Simulation summary

anti-ThCr2Si2-type BiLa2O2, Sb_Bi, 1 out of 5
functional: r²SCAN
lattice constant a: 4.069 Å
lattice constant c: 14.18 Å
mean distance from the doped site to its 20 nearest neighbours: 3.934 Å
change in volume per atom: -0.480 %

Ni2AuIn2 in P3m1
functional: r²SCAN
computed band gap: 0.00 eV

CuAgMg2As2 in P-4m2
functional: vdW-DF2
computed band gap: 0.00 eV

ordered Hf0.25Zr0.75C in Cmmm, with -2.4% equibiaxial strain applied parallel to (110)
functional: PBEsol
density of states within about 0.4 eV of the Fermi level: 0.150 states/eV per atom

hexagonal CsMgCl3 in P63/mmc, (11-20) surface, 7.4 Å film
functional: PET-OMAD-S (machine-learned potential)
surface energy: 0.14 J/m²

CuBiSCl2 in Cmcm, (100) surface, 6.0 Å film
functional: PBE
mean distance to the nearest neighbour: 2.423 Å
distance between the film's outermost nuclei: 6.385 Å
shortest distance between two atoms: 2.222 Å

SnO2 in I-42d, neutral H interstitial, 24-atom cell, O-rich
functional: PBE
defect formation energy: -0.05 eV

B2NAs (010) surface in C2/m, thickness t = 5.3 Å
functional: r²SCAN
ionization potential: 5.36 eV